{"compound": "Ni3Au3Sn2", "space_group": "Pm", "system": "+1% biaxial strain in the (001) plane, other dimensions held", "method": "DFT-PBEsol", "mean NN distance [angstrom]": 2.626, "minimum first-shell coordination distance d_min of Sn [angstrom]": 2.562, "first-shell Sn bond distance (max.) [angstrom]": 3.196}
{"compound": "Ga₅In₂N₇", "space_group": "#119", "method": "SevenNet-0+D3(BJ) (machine-learned potential)", "formation energy from the elements [eV/atom]": -0.41}
{"compound": "TiP-type HfP", "space_group": "#194", "method": "MACE-MPA-0 (machine-learned potential)", "atomic volume [A^3/atom]": 17.9}
{"compound": "SnNi₂Pd₂Si₃", "space_group": "#6", "method": "PET-OMat-S (machine-learned potential)", "lowest ω_opt(Γ) (< 0 if imaginary) [1/cm]": 91.72}